First-principles data

Sb4O2S2TeSe [Cm, monoclinic] was studied in HSE06+D3(BJ), where its electron effective mass equals 0.21 m_0. MgGe2S2Se [Immm, orthorhombic] was studied in mBEEF, where its ΔEf equals -0.53 eV atom⁻¹. Within GGA-PBEsol, GaAl2SbAs2 [Imm2, orthorhombic] is found to have a K0 of 64 GPa. PbB2SnO6 [R-3, rhombohedral] (+2% uniaxial strain parallel to [0001]) was studied in HSE06+BSE, where its EB of the lowest-lying direct exciton equals 0.674 eV, its optical gap (lowest bright exciton) equals 4.876 eV and its index of refraction at 589 nm (excitons included) equals 2.071.